compound, symmetry, system, functional, remark, result
Sn7Ge4Si, P3m1, "neutral Ge vacancy (site 2 of 4), 36-atom cell, from the pure elements", r2SCAN meta-GGA, -, formation enthalpy 2.06 eV
trigonal Ca2Pd6Sb3, P31m, "In(Sb), 1/9 substitution", OFR2, -, substitution energy E_sub 0.69 eV
Sc3PtGa2Al3, P-62m, "neutral Sc-on-Ga antisite, 27-atom cell", r2SCAN meta-GGA, -, mean radial shift ⟨Δr⟩ of the defect's first neighbours (negative if inward) 0.091 Å; greatest distance moved by any host atom 0.120 Å
WMo3Se2Te6, Cm, "neutral Se-on-Te antisite (site 1 of 6), 24-atom cell, from the pure elements", PET-OMat-S (machine-learned potential), doubtful: it includes the strain energy of another functional's geometry, formation enthalpy -0.63 eV
orthorhombic Ti3Rh2NiGaAl2, Amm2, -, HSE06 hybrid DFT, -, formation energy per atom -0.86 eV/atom
trigonal CoAl11, P-3m1, "neutral Al(Co), 48-atom supercell", MS0, doubtful, cell spin magnetic moment 2.069 μB
orthorhombic Ag2S3, Fdd2, "(100) facet, slab thickness = 9.0 Å", r2SCAN meta-GGA, -, ionization potential (IP) 5.71 eV
tetragonal TaCoNi2, I-4m2, "(100) facet, slab thickness = 7.2 Å", r2SCAN meta-GGA, -, surface formation energy 3.06 J/m^2